DFT results

Q: What does PET-MAD-S 1.6 (machine-learned potential) give for a neutral Ca vacancy defect (VCa) in CaRh3Sn2 (P6mm) (36-atom supercell, referenced to the pure elements) (remark: doubtful)?
A: The defect formation energy is 3.67 eV.

Q: What does GGA-PBEsol give for Nb2Ru2CN (Imma)?
A: The transverse speed of sound in a polycrystal is 4.210 km/s and the elastic Debye temperature is 610.4 K.